Calculated properties

Calculations on a Ni-for-Co substitution in LaCoPdSb$_2$ in Cmme, orthorhombic (site fraction 1/6) with DFT (r2SCAN) yield an a-axis lattice constant of 6.449 Å, a unit-cell parameter b of 6.451 Å, a unit-cell parameter c of 10.14 Å, a ⟨d⟩ from the doped site to its 5 NNs of 2.553 Å and a change in cell volume per atom of 0.268 %.

With OFR2, we obtain for a Te-for-Se substitution (site 1 of 3) in ordered Sn$_{0.5}$Ge$_{0.5}$S$_{0.5}$Se$_{1.5}$ in P$\bar{1}$, triclinic (site fraction 1/12) (remark: doubtful: it includes the strain energy of another functional's geometry) an energy of substitution of 0.3 eV.

With hybrid DFT (HSE06), we obtain for the (010) surface of Ca2Mg3Au2Ga in Cm (10.9 Å film) (remark: doubtful: it includes the strain energy of another functional's geometry) a γ$_{surf}$ of 0.9 J/m2.

With BEEF-vdW, we obtain for an As-for-Bi substitution in monoclinic Ba$_2$BiTaO$_6$ (site fraction 1/4) (remark: doubtful: it includes the strain energy of another functional's geometry) an energy of substitution of 0.0 eV.